r²SCAN+rVV10 gives charge-compensated Gd/Sc co-doped polar orthorhombic Hf₀.₅Zr₀.₅O₂ (Pca2_1) with Gd on 3.12% and Sc on 3.12% of cation sites and vacancies on 1.56% of O sites (zero stress, one Hf₁₅Zr₁₅GdScO₆₃ SQS supercell, coherent switching, oxygen moving across the cation planes, Pbcm pathway) (remark: 4f levels left out) a transition-state volume per cation of 32.94 Å3 and a computed band gap (at the transition state) of 3.70 eV.
r²SCAN+rVV10 gives Ca/Nb co-doped tetragonal ZrO₂ (P42/nmc) with 3.12% Ca and 6.25% Nb on the cation sites (σ = 0, single SQS configuration, Zr₂₉Nb₂CaO₆₄) a cell volume divided by the number of cation sites of 33.59 Å3.
r²SCAN+rVV10 gives wurtzite AlN with Hf on 12.5% of the cation sites and compensating vacancies on 4.17% of the cation sites (stress-free, one quasi-random Al40Hf6N48 cell, uniform polarization reversal through the layered hexagonal structure) a transition-state volume per cation of 20.62 Å3, a c/a (TS) of 1.286 and a computed band gap (at the transition state) of 2.92 eV.
r²SCAN+rVV10 gives P42/nmc tetragonal ZrO₂ containing 12.5% cerium on the metal sites (epitaxial constraint: polar phase (111), biaxial strain +2%, orientation of lowest energy for this phase, 1 SQS, Zr₂₈Ce₄O₆₄) (remark: the tetragonal cell is distorted, and is tetragonal only on average) a cell volume divided by the number of cation sites of 35.21 Å3 and a mean of the two in-plane normal stresses (positive in tension) of 3.1 GPa.
r²SCAN+rVV10 gives polar orthorhombic (Pca21) Hf0.5Zr0.5O2 with Ca on 3.12% of the cation sites and compensating vacancies on 1.56% of the O sites ((001) film at -1% biaxial strain, one quasi-random Zr16Hf15CaO63 cell) a cell volume divided by the number of cation sites of 33.23 Å3, a mean anion polar displacement (fluorite reference) of 0.282 Å and a mean of the two in-plane normal stresses (positive in tension) of -4.7 GPa.
r²SCAN+rVV10 predicts that GaN in the flat-layer P6_3/mmc-type hexagonal structure (planarity imposed), 8.33% of cation sites occupied by Gd (on a wurtzite-phase (0001) template at -1% epitaxial strain, single quasirandom Ga₄₄Gd₄N₄₈ supercell) has a cell volume divided by the number of cation sites of 23.71 Å3, a c/a of 1.667 and a mean of the two in-plane normal stresses (positive in tension) of -18.5 GPa.
r²SCAN+rVV10 gives wurtzite Ga₀.₇₅Sc₀.₂₅N containing 12.5 at.% indium relative to total cations (σ = 0, single SQS configuration, Ga₃₀Sc₁₂In₆N₄₈) a cell volume divided by the number of cation sites of 24.96 Å3, a c/a of 1.590 and a ū (cell-averaged internal parameter) of 0.3835.
r²SCAN+rVV10 predicts that HfO₂ in the orthorhombic Pbcn structure with 3.12% Mn on the cation sublattice and 1.56% charge-compensating vacancies on the O sublattice (σ = 0, single SQS configuration, Hf₃₁MnO₆₃) has a cell volume divided by the number of cation sites of 36.39 Å3 and a total magnetization of the cell, spin only, initialized ferromagnetically of 5 μ_B.
r²SCAN+rVV10 predicts that ZnO in the flat-layer P6_3/mmc-type hexagonal structure (planarity imposed), 66.7% of cation sites occupied by Mg (on a wurtzite-phase (0001) template at +2% epitaxial strain, single quasirandom Mg₃₂Zn₁₆O₄₈ supercell) has a cell volume divided by the number of cation sites of 21.04 Å3, a c/a of 1.325 and a mean of the two in-plane normal stresses (positive in tension) of -14.0 GPa.
r²SCAN+rVV10 predicts that ZnO in the flat-layer P6_3/mmc-type hexagonal structure (planarity imposed), 50% of cation sites occupied by Cd (σ = 0, single SQS configuration, Zn₂₄Cd₂₄O₄₈) has a cell volume divided by the number of cation sites of 26.22 Å3 and a c/a of 1.276.
r²SCAN+rVV10 predicts that AlN (wurtzite), Zn content 4.17% and Ge content 4.17% of cation sites (σ = 0, single SQS configuration, Al₄₄Zn₂Ge₂N₄₈) has a cell volume divided by the number of cation sites of 20.91 Å3, a c/a of 1.606 and a ū (cell-averaged internal parameter) of 0.3809.
r²SCAN+rVV10 predicts that lutetium-doped zinc blende Al₀.₈₃Sc₀.₁₇N, 2.08 at.% on the cation sublattice (σ = 0, single SQS configuration, Al₃₉Sc₈LuN₄₈) has a cell volume divided by the number of cation sites of 22.23 Å3.
r²SCAN+rVV10 gives polar orthorhombic (Pca21) Hf0.5Zr0.5O2 with Y on 6.25% of the cation sites, Ga on 6.25% of the cation sites and compensating vacancies on 3.12% of the O sites (stress-free, one quasi-random Hf14Zr14Y2Ga2O62 cell, uniform polarization reversal with oxygen crossing the cation planes, through Pbcm) a transition-state volume per cation of 33.04 Å3 and a computed band gap (at the transition state) of 4.04 eV.
r²SCAN+rVV10 predicts that wurtzite-structure ZnO with 4.17% cation-site occupancy by indium and 2.08% charge-compensating metal-site vacancies (stress-free, one Zn₄₅In₂O₄₈ SQS, most favourable unconstrained ferroelectric reversal path identified in a cell of 48 f.u.) has a transition-state volume per cation of 24.13 Å3, a c/a (TS) of 1.600 and a computed band gap (at the transition state) of 1.08 eV.
r²SCAN+rVV10 predicts that tetragonal (P42/nmc) Hf0.5Zr0.5O2 with Zn on 3.12% of the cation sites and compensating vacancies on 1.56% of the O sites (stress-free, one quasi-random Zr16Hf15ZnO63 cell) has a cell volume divided by the number of cation sites of 33.29 Å3.
r²SCAN+rVV10 gives charge-compensated Y/Ge co-doped polar orthorhombic Hf₀.₅Zr₀.₅O₂ (Pca2_1) with Y on 6.25% and Ge on 3.12% of cation sites and vacancies on 1.56% of O sites (stress-free cell, one SQS of composition Zr₁₅Hf₁₄Y₂GeO₆₃, uniform +P to -P reversal, polar ↔ spacer layers) a transition-state volume per cation of 33.90 Å3 and a computed band gap (at the transition state) of 4.14 eV.
r²SCAN+rVV10 predicts that Ca,O-codoped wurtzite Al₀.₆₇Sc₀.₃₃N with 2.08% of the cation sites occupied by Ca and 2.08% of the anion sites by O (σ = 0, single SQS configuration, Al₃₁Sc₁₆CaN₄₇O) has a cell volume divided by the number of cation sites of 23.20 Å3, a c/a of 1.522 and a ū (cell-averaged internal parameter) of 0.3973.
r²SCAN+rVV10 gives B1-phase AlN with Ca occupying 4.17% and V occupying 2.08% of cation sites (σ = 0, single SQS configuration, Al₄₅Ca₂VN₄₈) a cell volume divided by the number of cation sites of 16.96 Å3.
r²SCAN+rVV10 gives layered hexagonal (held flat) AlN with Mg on 8.33% of the cation sites and Ti on 8.33% of the cation sites (stress-free, one quasi-random Al40Mg4Ti4N48 cell) a cell volume divided by the number of cation sites of 19.95 Å3 and a c/a of 1.252.
r²SCAN+rVV10 gives wurtzite-phase ZnO ((0001) layer, -3% biaxial strain, lowest polarization-inversion path found with no constraint on the path, 48 formula units) a transition-state volume per cation of 23.26 Å3, a c/a (TS) of 1.754 and a computed band gap (at the transition state) of 1.14 eV.
r²SCAN+rVV10 predicts that wurtzite AlN with Mg on 16.7% of the cation sites and Hf on 16.7% of the cation sites ((0001) film at -3% biaxial strain, one quasi-random Al32Mg8Hf8N48 cell) has a cell volume divided by the number of cation sites of 22.07 Å3, a c/a of 1.649, a ū (cell-averaged internal parameter) of 0.3773 and a mean of the two in-plane normal stresses (positive in tension) of -11.0 GPa.
r²SCAN+rVV10 gives wurtzite ZnO containing 16.7 at.% beryllium relative to total cations (σ = 0, single SQS configuration, Zn₄₀Be₈O₄₈) a cell volume divided by the number of cation sites of 21.46 Å3, a c/a of 1.613 and a ū (cell-averaged internal parameter) of 0.3794.
r²SCAN+rVV10 predicts that antipolar o-HfO₂ (Pbca) with 6.25% Al cation substitution compensated by 1.56% vacancies on the O sublattice (epitaxial constraint: polar phase (111), biaxial strain -1%, orientation of lowest energy for this phase, 1 SQS, Hf₃₀Al₂O₆₃) has a cell volume divided by the number of cation sites of 32.13 Å3 and a mean of the two in-plane normal stresses (positive in tension) of -3.6 GPa.
r²SCAN+rVV10 gives gallium-doped Hf₀.₅Zr₀.₅O₂, monoclinic P21/c polymorph, 6.25% cation-site substitution, 1.56% of O sites vacant as compensation (epitaxial constraint: polar phase (001), biaxial strain -3%, orientation of lowest energy for this phase, 1 SQS, Hf₁₅Zr₁₅Ga₂O₆₃) a cell volume divided by the number of cation sites of 33.17 Å3 and a mean of the two in-plane normal stresses (positive in tension) of -12.9 GPa.